First-principles data

Calculations on Cr₂Ti₂CN₃ (space group R3̄m, rhombohedral) with PBEsol+DMFT yield a largest paramagnetic-state d-shell local moment at long times of 1.589 μB and a largest instantaneous d-shell magnetic moment of 2.371 μB.
Calculations on NbW3Co8 (space group P-4m2) with PBEsol+DMFT yield a largest paramagnetic-state d-shell local moment at long times of 0.349 μB, a largest instantaneous d-shell magnetic moment of 1.743 μB and a mass enhancement factor of 1.438.
Calculations on iridium-site manganese (MnIr) in InIrCa₂N (space group P4/mmm, tetragonal) (1 out of 6) with PBEsol+DMFT yield a largest paramagnetic-state d-shell local moment at long times of 3.750 μB and a largest instantaneous d-shell magnetic moment of 3.933 μB.
With PBEsol+DMFT, we obtain for TaSn₂VTe₇Se (space group Pm, monoclinic) a largest paramagnetic-state d-shell local moment at long times of 0.817 μB, a largest instantaneous d-shell magnetic moment of 2.070 μB and a mass enhancement factor of 1.300.
Calculations on In substituting for V in V2PdAuS4 (space group P-3m1) (1 in 8) with PBEsol+DMFT yield a largest paramagnetic-state d-shell local moment at long times of 0.881 μB and a largest instantaneous d-shell magnetic moment of 1.940 μB.
With PBEsol+DMFT, we obtain for a (0 1 0) slab of Ni₄Co₂La₃ (space group C2/m, monoclinic) (slab thickness = 4.0 Å) a largest paramagnetic-state d-shell local moment at long times of 1.145 μB, a largest instantaneous d-shell magnetic moment of 1.688 μB and a mass enhancement factor of 2.680.
With PBEsol+DMFT, we obtain for a (1 0 0) slab of NiPdPtCo (space group I4̄m2, tetragonal) (slab thickness = 5.6 Å) a largest paramagnetic-state d-shell local moment at long times of 1.879 μB and a largest instantaneous d-shell magnetic moment of 2.008 μB.
Calculations on a neutral manganese-on-platinum antisite (MnPt) in Ni₂PtMn (space group P4/mmm, tetragonal) (32 atoms per supercell) with PBEsol+DMFT yield a largest paramagnetic-state d-shell local moment at long times of 3.666 μB and a largest instantaneous d-shell magnetic moment of 3.809 μB.
With PBEsol+DMFT, we obtain for W₃V₃N₄ (space group P4mm, tetragonal) a largest paramagnetic-state d-shell local moment at long times of 0.195 μB and a largest instantaneous d-shell magnetic moment of 1.748 μB.
Calculations on Al₄CoFe₃ (space group P4/mmm, tetragonal) with PBEsol+DMFT yield a largest paramagnetic-state d-shell local moment at long times of 0.605 μB and a largest instantaneous d-shell magnetic moment of 1.727 μB.
With PBEsol+DMFT, we obtain for SnNi₅Ge (space group P4/mmm, tetragonal) a largest paramagnetic-state d-shell local moment at long times of 0.035 μB and a largest instantaneous d-shell magnetic moment of 0.976 μB.
With PBEsol+DMFT, we obtain for a slab model of the (101̄0) surface of Sn₂AuCo₃ (with a thickness of about 11 Å, orientation given in the ordered crystal's own axes) a largest paramagnetic-state d-shell local moment at long times of 1.122 μB, a largest instantaneous d-shell magnetic moment of 1.650 μB and a mass enhancement factor of 2.378.
Calculations on Sn substituting for V in TaVGe (space group P-62m) (1 in 9) with PBEsol+DMFT yield a largest paramagnetic-state d-shell local moment at long times of 0.628 μB and a largest instantaneous d-shell magnetic moment of 1.963 μB.
With PBEsol+DMFT, we obtain for Al substituting for Ni (site 1 of 6) in Mn4FeNi15 (space group P4/mmm) (6.67% Al) a largest paramagnetic-state d-shell local moment at long times of 3.393 μB and a largest instantaneous d-shell magnetic moment of 3.579 μB.
With PBEsol+DMFT, we obtain for a (112̄0) slab of NiPdCo₄ (space group P6̄m2, hexagonal) (slab thickness = 3.8 Å) a largest paramagnetic-state d-shell local moment at long times of 1.678 μB, a largest instantaneous d-shell magnetic moment of 1.912 μB and a mass enhancement factor of 4.893.
With PBEsol+DMFT, we obtain for the (100) surface of KMnTe2 (space group I-4m2) (6.4 Å film) a largest paramagnetic-state d-shell local moment at long times of 4.262 μB and a largest instantaneous d-shell magnetic moment of 4.319 μB.
With PBEsol+DMFT, we obtain for a neutral chlorine vacancy (VCl) (1-fold site) in MnGe₂Cl₆ (space group C2/m, monoclinic) (27 atoms per supercell) a largest paramagnetic-state d-shell local moment at long times of 4.876 μB and a largest instantaneous d-shell magnetic moment of 4.888 μB.
Calculations on boron-site nitrogen (NB) in τ-Al₃Co₂₀B₆ (1 out of 6) with PBEsol+DMFT yield a largest paramagnetic-state d-shell local moment at long times of 0.592 μB and a largest instantaneous d-shell magnetic moment of 1.541 μB.
Calculations on a neutral Pd-on-La antisite in La2PdZnO6 (space group R-3) (30-atom cell) with PBEsol+DMFT yield a largest paramagnetic-state d-shell local moment at long times of 0.791 μB and a largest instantaneous d-shell magnetic moment of 1.218 μB.
With PBEsol+DMFT, we obtain for NiPtBi2O8 (space group P2/m) a largest paramagnetic-state d-shell local moment at long times of 1.755 μB and a largest instantaneous d-shell magnetic moment of 1.835 μB.
With PBEsol+DMFT, we obtain for Cl substituting for F in RbBaRhF6 (space group F-43m) (16.7% Cl) a largest paramagnetic-state d-shell local moment at long times of 0.000 μB and a largest instantaneous d-shell magnetic moment of 0.874 μB.
With PBEsol+DMFT, we obtain for F substituting for N (next to 6 Ta) in Ta2VN3 (space group P-6m2) (1 in 12) a largest paramagnetic-state d-shell local moment at long times of 0.164 μB and a largest instantaneous d-shell magnetic moment of 1.710 μB.
Calculations on Mn₂SrC₂ (space group I4/mmm, tetragonal) with PBEsol+DMFT yield a largest paramagnetic-state d-shell local moment at long times of 0.987 μB, a largest instantaneous d-shell magnetic moment of 2.126 μB and a mass enhancement factor of 2.072.
Calculations on a (0 0 1) slab of Nb₂Ta (space group I4/mmm, tetragonal) (slab thickness = 4.9 Å) with PBEsol+DMFT yield a largest paramagnetic-state d-shell local moment at long times of 0.117 μB, a largest instantaneous d-shell magnetic moment of 1.784 μB and a mass enhancement factor of 1.123.